Computed values

compound  case  theory  remark  weight of the assigned motion in the band [%]
α-cristobalite SiO2(101) with a single-silanol density of 4.9 nm⁻²  band of the torsion of OH bonded to Si (one mode per cell) at the reacting site before the step Hf-O-H* + SiH(NMe2)3 → Hf-O-SiH(NMe2)2* + HNMe2 (earlier: HfCl4 binds at O-H and loses Cl as HCl, then H2O replaces the grafted group's Cl with OH, releasing HCl (three times)), cell area 1.6 nm²  r2SCAN+rVV10  -  76
pristine Ir(111) slab  band of the skeletal bend at N bonded to two C, Hf and Ir (mixed with the Hf-N stretch of N bonded to two C, Hf and Ir; the higher in wavenumber of 2 such; one mode per cell) at the reacting site after the step Hf(NMe2)4 → Hf(NMe2)3* + NMe2*, cell area 1.0 nm²  r2SCAN+rVV10  the product may have lower forms  30
hydroxylated α-Al2O3(0001) surface with 15.3 bridging OH groups per nm²  band of the rock of CH2 bonded to two C (the lower in wavenumber of 2 such; one mode per cell) at the reacting site after the step Ru(chd)(CO)3 → Ru(chd)(CO)2* + CO (chd = 1,3-cyclohexadiene), cell area 1.4 nm²  r2SCAN+rVV10  the product may have lower forms  77
bare Ru(0001)  band of the skeletal bend at Si bonded to three F and two Ru (mixed with the Ru-F stretch of F bonded to Ru and Si; the lower in wavenumber of 2 such; one mode per cell) at the reacting site before the step F* + SiF3* → SiF4 (earlier: SiF4 dissociates at its bond to F), 1.0 nm² cell  r2SCAN+rVV10  -  61